According to hybrid DFT (HSE06), AcSCl [F-43m, No. 216] (+1% biaxial strain parallel to (111)) has a lowest q = 0 optical phonon frequency ν_opt (minus sign if imaginary) of 145.7 cm⁻¹.